Compound	Space group	Case	Functional	Cell volume per atom [Å³ per atom]
ZrTa5C6	P-3m1	+2% uniaxial strain along [11-20]	PET-OMat-S (machine-learned potential)	11.6